Simulation summary

Within r²SCAN, Ag5Au2Ga2 (space group C2/m, monoclinic) is found to have an intraband plasma frequency of 6.90 eV, a root-mean-square Fermi velocity of 10.6 ×10⁵ m/s, a ρλ of 11.4 ×10⁻¹⁶ Ω m², a lowest plasma frequency ωp of 5.83 eV, a plasma frequency along the direction where it is highest of 7.81 eV and a ρλ product along the best axis of 9.20 ×10⁻¹⁶ Ω m².

MgNb5Rh6 (space group P2/m) was studied in r²SCAN, where its intraband plasma frequency equals 3.37 eV, its root-mean-square Fermi velocity equals 3.18 ×10⁵ m/s, its ρλ equals 15.2 ×10⁻¹⁶ Ω m², its lowest plasma frequency ωp equals 2.54 eV, its plasma frequency along the direction where it is highest equals 3.74 eV and its ρλ product along the best axis equals 12.4 ×10⁻¹⁶ Ω m².

Ca4MgRh (space group C2/c, monoclinic) was studied in r²SCAN, where its intraband plasma frequency equals 3.04 eV, its root-mean-square Fermi velocity equals 4.13 ×10⁵ m/s, its ρλ equals 23.7 ×10⁻¹⁶ Ω m², its lowest plasma frequency ωp equals 2.92 eV, its plasma frequency along the direction where it is highest equals 3.21 eV and its ρλ product along the best axis equals 20.6 ×10⁻¹⁶ Ω m².

Within r²SCAN, FeNi14Ir (space group Amm2, orthorhombic) is found to have an intraband plasma frequency of 4.48 eV, a root-mean-square Fermi velocity of 2.90 ×10⁵ m/s, a ρλ of 9.58 ×10⁻¹⁶ Ω m², a lowest plasma frequency ωp of 4.07 eV, a plasma frequency along the direction where it is highest of 4.71 eV and a ρλ product along the best axis of 8.33 ×10⁻¹⁶ Ω m².

Ba4InO (space group Cmcm, orthorhombic) was studied in r2SCAN+rVV10, where its intraband plasma frequency equals 1.12 eV, its root-mean-square Fermi velocity equals 3.09 ×10⁵ m/s, its ρλ equals 132 ×10⁻¹⁶ Ω m², its lowest plasma frequency ωp equals 0.57 eV, its plasma frequency along the direction where it is highest equals 1.36 eV and its ρλ product along the best axis equals 96.8 ×10⁻¹⁶ Ω m².

Within r²SCAN, Y2MgIr3Ge4 (space group P-4m2) is found to have an intraband plasma frequency of 4.24 eV, a root-mean-square Fermi velocity of 5.35 ×10⁵ m/s, a ρλ of 15.3 ×10⁻¹⁶ Ω m², a lowest plasma frequency ωp of 2.49 eV, a plasma frequency along the direction where it is highest of 4.89 eV and a ρλ product along the best axis of 11.7 ×10⁻¹⁶ Ω m².

Within r²SCAN, BaCaGa2Si2 (space group P63/mmc, hexagonal) is found to have an intraband plasma frequency of 3.36 eV, a root-mean-square Fermi velocity of 4.72 ×10⁵ m/s, a ρλ of 21.7 ×10⁻¹⁶ Ω m², a lowest plasma frequency ωp of 2.84 eV, a plasma frequency along the direction where it is highest of 3.59 eV and a ρλ product along the best axis of 19.1 ×10⁻¹⁶ Ω m².

Within r²SCAN, Sr2CaPt4Ga3 (space group P-4m2) is found to have an intraband plasma frequency of 3.95 eV, a root-mean-square Fermi velocity of 5.10 ×10⁵ m/s, a ρλ of 17.1 ×10⁻¹⁶ Ω m², a lowest plasma frequency ωp of 3.44 eV, a plasma frequency along the direction where it is highest of 4.19 eV and a ρλ product along the best axis of 14.7 ×10⁻¹⁶ Ω m².